First-principles data

| formula | space group | theory | average electron effective mass [m₀] |
|---|---|---|---|
| monoclinic KCdCl2F | P2_1/m | r2SCAN+rVV10 | 0.49 |
| BiAuO2 | C2/m | r²SCAN | 0.34 |